DFT results

a freestanding (011)-oriented Hf₀.₅Zr₀.₅O₂ thin film 8 cation layers thick, cut from the ferroelectric orthorhombic Pca2_1 phase (polar axis c, Hf and Zr in alternate planes, with 2 × (F⁻ added on the positive face and O replaced by F on the negative face) per 37 Å² cell, faces named by its polarization as cut) was studied in r²SCAN+rVV10 (remark: not checked against measurements; the film left that phase as it relaxed, and what it became depends on the search), where its mean cation–anion bond length in cation layer 7 (numbered from the positively polarized face) equals 2.132 Å and its mean cation–anion bond length in cation layer 8 (numbered from the positively polarized face) equals 2.076 Å.
an isolated slab with 16 metal-atom layers built from bulk P42/nmc ZrO₂ in the (112) orientation (indices in the a, b, c = 3.6, 3.6, 5.2 Å setting, adsorbate-free) was studied in r²SCAN+rVV10 (remark: not checked against measurements), where its average nearest-neighbour bond length in cation plane 7 counted inwards from the surface (mean of upper and lower faces) equals 2.158 Å and its average nearest-neighbour bond length in cation plane 8 counted inwards from the surface (mean of upper and lower faces) equals 2.155 Å.
Within r²SCAN+rVV10, a freestanding (011)-oriented HfO₂ thin film 8 cation layers thick, cut from the ferroelectric orthorhombic Pca2_1 phase (polar axis: c, adsorbed H₂O: 4 per face, cell area: 37 Å²) (remark: not checked against measurements) is found to have a mean cation–anion bond length in cation layer 7 (numbered from the positively polarized face) of 2.120 Å and a mean cation–anion bond length in cation layer 8 (numbered from the positively polarized face) of 2.117 Å.